First-principles data

Compound  Symmetry  System  Theory  Remark  Result
HfRh6Al5  Cmmm  (010) face, 6.3 Å thick  GGA-PBEsol  -  surface formation energy 2.12 J m⁻²
Y2Co2In  P4/mbm  -  HISS  doubtful: it relaxed to a cell whose proportions differ from the given one's by over 8%  density of states within about 0.4 eV of the Fermi energy 0.405 states/eV per atom; DOS spin polarization near EF -11.44 %; largest on-site spin moment 1.831 μB
V6CrRu5  Immm  -  r²SCAN  -  lattice parameter a 4.190 Å; b-axis length 5.955 Å; c-axis length 12.61 Å; volumetric mass density 9.112 g/cc; mean NN distance 2.529 Å; average distance from Ru to its 8 nearest neighbors 2.586 Å
RuIr2Co9  P-6m2  -  PBEsol+DMFT  -  largest lasting magnetic moment of any d shell in the paramagnetic regime 0.788 μB; largest instantaneous d-shell moment m_inst 1.627 μB